Calculations on TiCl4/SrO-terminated tetragonal SrTiO3(001) (clean) (coverage 0.83 per nm², intact) with r²SCAN+rVV10 (remark: the real surface's reconstruction is left out; a bond of the surface opens) yield a shortest interfacial Cl-Sr bond, adsorbate Cl to substrate Sr of 2.94 Å, a shortest interfacial Ti-O bond, adsorbate Ti to substrate O of 1.70 Å and a maximum change in Ti–Cl bond length upon adsorption of 0.182 Å.